Calculated properties

Within DFT (r2SCAN), $\mathrm{Br_{i}}$ in C4 Ga1 Ti8 (space group No. 87) (remark: with the framework broken) is found to have a binding energy of an extra bromine atom to the host lattice of -1.33 eV.
Na3 O12 P1 Si2 Ti2 (space group No. 9) was studied in hybrid DFT (HSE06), where its computed band gap equals 4.71 eV.
Ga3 Nb1 Zr4 (space group No. 140) was studied in DFT (r2SCAN) (remark: the magnetic order is undecided), where its largest atomic magnetic moment equals 0.33 Bohr magnetons, its J$_{s}$ equals 0.00 T, its absolute DOS spin polarization at E$_{F}$ equals 0.00 % and its lowest energy among non-FM spin configurations, referenced to FM equals -3 meV per magnetic atom.
Within DFT (r2SCAN), the Li1 Pt3 Sc4 (100) surface (space group No. 139) is found to have a surface energy of 1.38 J/m2.